First-principles data

Compound	Space group	System	Method	Remark	Result	measured
wurtzite aluminum antimonide	-	-	r2SCAN+rVV10	-	ρ_calc 4.23 g/cc; energy relative to competing phases 8 meV per atom; atomization energy per atom 3.50 eV atom⁻¹	AlSb (ZnS type, F-43m): cohesive energy = 160 kcal/mol (atomization enthalpy at 298 K, thermochemical cycle); AlSb (zincblende, F-43m): density = 4.22 g/cm³
NaAgY2S4	R-3m, #166	-	r2SCAN, averaged at 300 K	-	mean hole effective mass mh* 1.352 m₀	-
3C-SiC	F-43m	-	hybrid DFT (HSE06)	-	total magnetic moment per atom 0.00 Bohr magnetons per atom	-
SmCu2Ge2	I4/mmm, #139	-	PBEsol, quasi-harmonic to first order	-	PBEsol coefficient of linear thermal expansion (CLTE) at room temperature, averaged over the three axes 13.5 ×10⁻⁶ K⁻¹; linear thermal expansivity α averaged from 300 K to 1000 K using the PBEsol functional 14.1 ×10⁻⁶ K⁻¹; mode-averaged Grüneisen parameter at room temperature calculated with the PBEsol functional 1.90; (∂P/∂T)_V at room temperature from PBEsol 4.50 MPa/K	-
CuGeI2	P-3m1, #164	-	r2SCAN+rVV10	-	total magnetic moment per atom 0.00 Bohr magnetons per atom	-
CsZr2Te6	Immm, #71	-	r2SCAN+rVV10	-	formation energy from the elements -0.98 eV atom⁻¹	-
Sc2W2AlC2N	P6_3/mmc, #194	-	DFT (r2SCAN)	-	formation energy from the elements -0.35 eV atom⁻¹	-
Cs2SbF7	Fm-3m, #225	gap: own, wavelength: 589, thickness: 500	DFT (r2SCAN)	-	birefringence Δn at 589 nm 0.000	-
Cu3N (copper(I) nitride)	Pm-3m, #221	-	DFT (r2SCAN)	-	electronic dielectric constant 12.55; min ω_opt(Γ) 93 cm^-1; frequency of the highest optical mode at the Γ point (LO–TO splitting included) 678 cm^-1	-
CaNiGe	Pnma	-	DFT (r2SCAN)	-	solar absorptance of a flat surface 46 %; −ε1/ε2 at 633 nm 0.08; 633 nm reflectivity 42 %; luminous transmittance in daylight (10 nm film) 44 %; ΔR between polarizations at 633 nm 9 points; imaginary part of the interband dielectric function averaged over 800–2500 nm 29.8	-
AuSiP	R3m, #160	-	HSE06 with spin-orbit coupling	-	calculated bandgap 1.35 eV	-
Zr2Si2AsTe	P4mm, #99	-	r2SCAN+rVV10	-	total magnetic moment per atom 0.00 Bohr magnetons per atom	-
NaGaTeS	Cc, #9	-	r2SCAN+rVV10	without LO-TO splitting	highest phonon wavenumber at q = 0 (without LO–TO splitting) 351 cm^-1	-
AlGe3Si6	I-4m2	-	DFT (r2SCAN)	-	V/N 21.3 Å³ per atom	-
Zn4Sb2O9	P-3c1, #165	-	DFT (r2SCAN)	-	formation energy from the elements -1.58 eV atom⁻¹	-
KIr2Te2	I4/mmm	no spin	r2SCAN+rVV10	-	formation energy from the elements -0.21 eV atom⁻¹	-